DFT results

When hexagonal ReIn [P6/mmm, #191] (fixed MnIn cell) is calculated with HISS, the wavenumber of the lowest-lying optical phonon at the Brillouin zone centre (negative if imaginary) is -64.92 cm⁻¹.
When MgPdZn2 [I4/mmm] is calculated with DFT-PBEsol, the wavenumber of the lowest-lying optical phonon at the Brillouin zone centre (negative if imaginary) is 121.5 cm⁻¹, the phonon-limited in-plane resistivity ρ$_{ab}$ at 300 K is 6.076 μΩ·cm, the c-axis electron-phonon resistivity at 300 K is 10.49 μΩ·cm, the electron-phonon coupling constant λ is 0.254 and the conduction-electron mean free path at 300 K is 18.28 nm.
When rhombohedral InYO$_{2}$ [R$\bar{3}$m, #166] is calculated with DFT (LDA), the wavenumber of the lowest-lying optical phonon at the Brillouin zone centre (negative if imaginary) is 48.36 cm⁻¹.
When tetragonal MgLa$_{2}$Y [I$\bar{4}$m2, #119] is calculated with DFT (r2SCAN), the wavenumber of the lowest-lying optical phonon at the Brillouin zone centre (negative if imaginary) is 32.26 cm⁻¹.
We ran DFT (r2SCAN) on BaBi2ZrO6 [R-3] and found that its wavenumber of the lowest-lying optical phonon at the Brillouin zone centre (negative if imaginary) is 56.35 cm⁻¹, its average ε$_{∞}$ is 4.627, its direction-averaged n(0) is 2.151 and its optical birefringence (extraordinary minus ordinary) is -0.030.
We ran rVV10 on trigonal ZrSn$_{2}$S$_{2}$Se$_{4}$ [P3m1, #156] (+1.2% uniaxial deformation along [0001]) and found that its wavenumber of the lowest-lying optical phonon at the Brillouin zone centre (negative if imaginary) is 18.35 cm⁻¹.
We ran hybrid DFT (HSE06) on Sc2TiO5 [Cmc21] and found that its wavenumber of the lowest-lying optical phonon at the Brillouin zone centre (negative if imaginary) is 71.10 cm⁻¹.
We ran DFT (r2SCAN) on rhombohedral NaAg$_{2}$InCl$_{6}$ [R3, #146] (under biaxial strain of -4.5% in the (0001) plane) and found that its wavenumber of the lowest-lying optical phonon at the Brillouin zone centre (negative if imaginary) is 44.13 cm⁻¹, its average ε$_{∞}$ is 3.442 and its direction-averaged n(0) is 1.855.
We ran HSE06+D3(BJ) on 2H-niobium disulfide (under biaxial strain of -2.4% in the (0001) plane) and found that its wavenumber of the lowest-lying optical phonon at the Brillouin zone centre (negative if imaginary) is 45.55 cm⁻¹.
When tetragonal BaBe$_{2}$PAs [I4mm, #107] is calculated with SevenNet-0 (machine-learned potential) (remark: doubtful: it relaxed to a cell whose proportions differ from the given one's by over 8%), the wavenumber of the lowest-lying optical phonon at the Brillouin zone centre (negative if imaginary) is 75.28 cm⁻¹.
When monoclinic yttrium scandate (YScO$_{3}$) [P2$_{1}$/m, #11] is calculated with DFT (r2SCAN), the wavenumber of the lowest-lying optical phonon at the Brillouin zone centre (negative if imaginary) is 136.4 cm⁻¹.
When rhombohedral KNbO3 [R3m] (+1% uniaxial strain along [1-100]) is calculated with PET-OMAD-S+D3(BJ) (machine-learned potential) (remark: doubtful: the cells may differ in a second way, such as a distortion that only some of them made, so their differences needn't come from the stated change), the wavenumber of the lowest-lying optical phonon at the Brillouin zone centre (negative if imaginary) is 150.1 cm⁻¹.
We ran DFT-PBEsol on Cu2HgGeTe2SSe [Cm] (+2.4% uniaxial strain along [001]) and found that its wavenumber of the lowest-lying optical phonon at the Brillouin zone centre (negative if imaginary) is 31.72 cm⁻¹.
When hexagonal IrGa$_{2}$ [P$\bar{6}$2m, #189] is calculated with DFT-PBEsol, the wavenumber of the lowest-lying optical phonon at the Brillouin zone centre (negative if imaginary) is 94.40 cm⁻¹, the phonon-limited in-plane resistivity ρ$_{ab}$ at 300 K is 17.87 μΩ·cm, the c-axis electron-phonon resistivity at 300 K is 39.32 μΩ·cm, the electron-phonon coupling constant λ is 0.378 and the conduction-electron mean free path at 300 K is 8.999 nm.
When La2AuSi [Pmmm] is calculated with DFT-PBEsol, the wavenumber of the lowest-lying optical phonon at the Brillouin zone centre (negative if imaginary) is 55.45 cm⁻¹.
When tetragonal LaNiAs [I4$_{1}$md, #109] (fixed LaPtAs cell) is calculated with hybrid DFT (HSE06), the wavenumber of the lowest-lying optical phonon at the Brillouin zone centre (negative if imaginary) is 60.31 cm⁻¹.